Computed values

(22-1)-oriented SiB5C surface [Cm, no. 8]
functional: DFT-r2SCAN
remark: may be polar
surface energy: 2.6 J/m2

SrCuCrF6 [I4/mmm]
functional: r2SCAN+U
formation energy: -2.9 eV/atom

MgZn4Te5 (magnesium zinc telluride) [R3m, no. 160]
functional: HSE06+D3
calculated least direct gap: 2.45 eV
energy above competing phases: 28 meV/atom

Mg6Ti8N7 (magnesium titanium nitride) [P-3m1, no. 164]
functional: DFT-r2SCAN
shear modulus: 80.5 GPa
Young's modulus: 195 GPa

Li3Nb3Mo4B20 [Immm]
functional: DFT-r2SCAN
volume: 9 Å³/atom

MnSbO(BO3) [Pnma], (001) surface
functional: r2SCAN+U
surface energy: 0.5 J/m2

Ti3B2 (titanium boride) [Cmmm, no. 65]
functional: DFT-r2SCAN
calculated band gap: 0.0 eV

MnRu3Si4 (manganese ruthenium silicide) [R3, no. 146]
functional: DFT-r2SCAN
bulk modulus: 200 GPa